Computed values

When the 36 Zn atoms in amorphous In-Ga-Zn oxide (In:Ga:Zn = 2:1:3) (defect-free, quenched sample 5) is calculated with r²SCAN (remark: not checked against measurements; a learned potential made the glass), the initial-state contribution to the zinc 1s binding-energy shift, averaged over the 29 atoms bonded to 4 O and referenced to the average of all zinc atoms is -0.01 eV and the initial-state contribution to the zinc 1s binding-energy shift, averaged over the 6 atoms bonded to 5 O and referenced to the average of all zinc atoms is -0.11 eV.

We ran r²SCAN on the 42 Zn atoms in amorphous In-Ga-Zn oxide (In:Ga:Zn = 1:3:6) (defect-free, quenched sample 6) (remark: not checked against measurements; a learned potential made the glass) and found that its initial-state contribution to the zinc 1s binding-energy shift, averaged over the 37 atoms bonded to 4 O and referenced to the average of all zinc atoms is -0.01 eV and its initial-state contribution to the zinc 1s binding-energy shift, averaged over the 4 atoms bonded to 5 O and referenced to the average of all zinc atoms is 0.00 eV.